DFT results

When silver at the silicon position (Ag(Si)) in hexagonal chromium disilicide (1/18 substitution) is calculated with PBEsol+DMFT, the max. long-lived d moment (PM state) is 0.316 Bohr magnetons and the largest instantaneous d-shell moment m_inst is 1.895 Bohr magnetons.

When a neutral hafnium-on-titanium antisite (Hf(Ti)) in HfTiFe₂Ir₂Ga₂ (No. 115) (32 atoms per supercell) is calculated with PBEsol+DMFT, the max. long-lived d moment (PM state) is 0.138 Bohr magnetons and the largest instantaneous d-shell moment m_inst is 1.663 Bohr magnetons.

When indium at the magnesium position (In(Mg)) in Mg₂Fe₃P (No. 166) (6.25% In doping) is calculated with PBEsol+DMFT (remark: not the ground state), the max. long-lived d moment (PM state) is 1.275 Bohr magnetons and the largest instantaneous d-shell moment m_inst is 2.038 Bohr magnetons.

When O substituting for N (next to 3 Hf and 3 V) in Hf2TiVN4 (R-3m) (6.25% O) is calculated with PBEsol+DMFT, the max. long-lived d moment (PM state) is 1.593 Bohr magnetons and the largest instantaneous d-shell moment m_inst is 2.269 Bohr magnetons.